{"compound": "orthorhombic Sc5Ni2Te2", "space_group": "#62", "method": "DFT (r2SCAN)", "shear elastic modulus [GPa]": 41.5, "Young's modulus E [GPa]": 105, "Poisson ratio (ν)": 0.27, "ρ_calc [g cm⁻³]": 5.26, "hydrostatic bulk modulus [GPa]": 76.1, "A_U": 0.23}
{"compound": "orthorhombic CaLaCuSi3", "space_group": "#69", "method": "DFT (r2SCAN)", "shear elastic modulus [GPa]": 60.5, "Young's modulus E [GPa]": 146, "Poisson ratio (ν)": 0.21, "ρ_calc [g cm⁻³]": 4.32, "hydrostatic bulk modulus [GPa]": 80.9, "A_U": 0.21}